Simulation summary

With r2SCAN, we obtain for an In atom (neighbours O at 2.06, 2.13, 2.18, 2.19, 2.26 and 2.46 Å; nearest metal Zn at 2.97 Å; 5.59 Å from the defect) at an O vacancy (charge +1; the missing O was bonded to 2 In and 1 Ga; nearest metals In at 1.9 Å, In at 2.0 Å, Ga at 2.1 Å, Ga at 2.9 Å and In at 3.5 Å) in low-density a-InGaZnO₄ (ρ = 5.24 g/cm³) (remark: not checked against measurements; a learned potential made the glass; this method's Ga and In couplings were 30 to 70% too small in two measured radicals; the isotropic part lacks core polarization; this form is never the stable one in HSE06) an isotropic part of the ¹¹⁵In hyperfine tensor of 107 MHz, a ¹¹⁵In hyperfine coupling tensor principal component (smallest in magnitude) of 104 MHz, a second-strongest principal hyperfine coupling to the indium-115 nucleus of 104 MHz and a ¹¹⁵In A-tensor principal value (largest by absolute value) of 113 MHz.